First-principles data

We ran PBEsol, from the optical spectrum on Mg2Hg2Al (#143) (wavelength: 350, thickness: 10) and found that its free-carrier plasma frequency ωp is 6.14 eV. When CaHfN2 (#129) (non-spin-polarized) is calculated with DFT (r2SCAN), the calculated E_gap is 2.22 eV. When CsCl-type ScCo is calculated with a calculation of the electrons' pair interaction (RPA screening on LDA's bands), the Coulomb parameter μ is 0.22. When CsPb2Ta3O10 (#123) is calculated with DFT (r2SCAN), the mass density is 8.57 g/cm^3, the decomposition energy ΔEd (compound minus competing phases) is 14 meV/atom and the cohesion energy is 6.28 eV/atom. We ran DFT (r2SCAN) on RbSb3Se5 (#62) and found that its optical dielectric constant is 11.83. We ran r2SCAN+rVV10 on RaSeO3 (Pm-3m) and found that its calculated E_gap is 0.00 eV. When Cd2NbS2 (#160) is calculated with r2SCAN+rVV10, for the best-conducting or the mean polarisation, the lowest plasmon excitation energy (polarization-averaged or polarized along the best-conducting direction) is 17.62 eV. We ran DFT (r2SCAN) on CaPdPtGe2 (#119) and found that its net magnetic moment μ is 0.00 Bohr magnetons per atom. We ran DFT (r2SCAN) on SrPd9Sb2P3 (#99) and found that its maximum zone-center phonon frequency without the nonanalytic correction is 330 cm^-1, its wavenumber of the softest optical phonon is 43 cm^-1 and its vibrational frequency of strontium moving in phase with its own copies is 147 cm^-1. We ran DFT (r2SCAN) on RaBaCu4As4 (#99) and found that its mass density is 7.45 g/cm^3, its decomposition energy ΔEd (compound minus competing phases) is 32 meV/atom, its cohesion energy is 3.61 eV/atom and its D(EF) is 0.36 per eV per atom. We ran PBEsol with the coupling to phonons on Nb3ReRu2 (#164) and found that its linear specific heat coefficient is 68.97 mJ/(mol K²). We ran r2SCAN+rVV10 on Cs2NaBiCl6 (#164) and found that its wavenumber of the softest optical phonon is 27 cm^-1 and its maximum vibrational wavenumber is 262 cm^-1.